DFT results

compound & symmetry & case & theory & remark & result & expt. \\
\hline
Eu$_2$AlTaO$_6$ & R-3, no. 148 & - & r2SCAN meta-GGA & - & theoretical least direct gap 0.39 eV & - \\
ZrMoAl & Cmcm, no. 63 & - & r2SCAN meta-GGA & - & energy of formation -0.37 eV per atom & - \\
Na$_2$NiMn$_4$Cl$_{13}$ & P-1, no. 2 & - & r2SCAN+U & the magnetic order is undecided & net moment 0.60 μB per atom & - \\
KSnSbI6 & P312 & - & r2SCAN+rVV10 & - & net moment 0.00 μB per atom & - \\
Li2SrAs2 & P21/m & - & HSEsol & - & net moment 0.00 μB per atom & - \\
barium nickel fluoride & Cmc2$_1$, no. 36 & - & r2SCAN+U & - & density 5.16 g/cm³ & - \\
Li$_3$MnCl$_6$ & C2, no. 5 & - & r2SCAN+U & - & theoretical least direct gap 0.47 eV & - \\
Tl2C6S & R-3m & - & r2SCAN+rVV10 & - & volume 17.7 Å³ per atom & - \\
alpha-MoO3 & Pnma & - & HSE06 hybrid DFT & - & theoretical band gap 3.29 eV & band gap = 2.9 eV (direct) \\
CaYAsTe & P21/m & - & DFT (PBE) & - & net moment 0.00 μB per atom & - \\
europium(II) metaborate & Fdd2, no. 43 & - & r2SCAN meta-GGA & - & density 4.51 g/cm³; energy above competing phases 16 meV/atom; cohesive energy 6.56 eV/atom & EuB2O4 (Pbcn): density = 4.61 g/cm³ \\
SrSiO3 & Cm & - & r2SCAN meta-GGA & - & net moment 0.00 μB per atom & - \\
CdZn$_2$MnS$_4$ & P3m1, no. 156 & - & r2SCAN meta-GGA & - & theoretical least direct gap 1.91 eV & - \\
NaLi$_5$B$_2$N$_4$ & P-1, no. 2 & - & r2SCAN meta-GGA & - & bulk modulus 56 GPa; shear modulus 32 GPa; Young's modulus 80 GPa & - \\
beta-CrPO4 & Cmcm & - & r2SCAN+rVV10 & - & largest atomic moment 2.38 μB; magnetisation 0.00 T; lead of parallel spins over the best other order -14 meV per magnetic atom & ordered moment = 2.5 μB (β, CrVO4 type, for Cr, neutron diffraction) \\
BaZnGe & P6$_3$/mmc, no. 194 & - & r2SCAN meta-GGA & - & energy of formation -0.60 eV per atom & - \\
stannite Cu$_2$ZnSiTe$_4$ & - & - & DD-r2SCANH with spin-orbit coupling & - & excess of the least direct gap over the band gap by DD-r2SCANH 0.11 eV & - \\
cobalt trifluoride & Cmmm, no. 65 & double counting: following, kelvin: 600 & PBEsol+DMFT at 600 K & - & magnetic ions' share of the states at the poorer edge of the gap by DMFT, taken as 0 if there is no gap or a wide band sets it 91 % & - \\
Zr$_3$BSb & Pm-3m, no. 221 & - & DFT (PBE) & - & density 6.78 g/cm³; energy above competing phases 246 meV/atom; cohesive energy 5.96 eV/atom; states at Fermi level 0.71 per eV per atom & - \\
TiNiSi-type LaPtSn & - & - & r2SCAN+rVV10 & - & density 10.51 g/cm³; energy above competing phases 16 meV/atom; cohesive energy 5.76 eV/atom; states at Fermi level 0.67 per eV per atom & - \\
ReF4 & I4/mmm & - & r2SCAN meta-GGA & - & density 7.07 g/cm³; cohesive energy 4.36 eV/atom & ReF4 (phase not stated): density = 7.49 g/cm³ \\
AuTe2I & Pmma & - & HSE06 hybrid DFT & - & theoretical band gap 0.00 eV & - \\
Be3O(BO3)Br & C2 & - & HSE06 hybrid DFT & - & theoretical least direct gap 6.14 eV & - \\
Co2F5 & C2/c & - & r2SCAN+U & - & energy of formation -2.19 eV per atom & - \\
ThMgAl & P-62m, no. 189 & - & r2SCAN meta-GGA & - & theoretical band gap 0.00 eV & - \\
PbLuAuSe$_3$ & C2/m, no. 12 & - & rev-vdW-DF2 & - & net moment 0.00 μB per atom & - \\
t-lithium iron(III) oxide & Pna2$_1$, no. 33 & - & r2SCAN meta-GGA & - & density 3.60 g/cm³; energy above competing phases -90 meV/atom; cohesive energy 4.91 eV/atom & LiFeO2 (cubic, Fm-3m): density = 4.368 g/cm³ (single crystal) \\
EuTiN2 & Pmmn & - & r2SCAN meta-GGA & - & volume 13.8 Å³ per atom & - \\
titanium oxyfluoride & I4$_1$22, no. 98 & element: K & r2SCAN+U & - & size of the change of volume for each K atom added 7.9 Å³; mean voltage of filling it with K 2.89 V; capacity on filling it with K 60 mAh/g & - \\
DyPt2Sb & Pnma & - & DFT (PBE) & 4f moments left out & net moment 0.00 μB per atom & - \\
Ce2Ni2In & P4/mbm & - & r2SCAN meta-GGA & - & density 8.38 g/cm³; cohesive energy 4.38 eV/atom; states at Fermi level 1.32 per eV per atom & - \\
FeBe$_5$ & F-43m, no. 216 & - & r2SCAN meta-GGA & - & energy of formation -0.04 eV per atom & - \\